Computed values

Al4SiO8 [No. 12] by DFT (r2SCAN) → mass per unit volume 3.55 g/cm³, energy relative to competing phases 62 meV atom⁻¹, energy of cohesion 6.39 eV/atom; vs measured: Al4SiO8 (2:1 mullite, Pbam): density = 3.125 g/cm³ (298 K, X-ray diffraction)
Ta3Te2 [I4/mmm], (001) surface by DFT (r2SCAN) → workfunction 3.71 eV
orthorhombic lithium titanyl phosphate by r²SCAN+U → rigidity modulus 66 GPa, Young modulus 166 GPa
BeZnSi2P4 [No. 121] by DFT (r2SCAN) → mean atomic volume 17.7 Å³/atom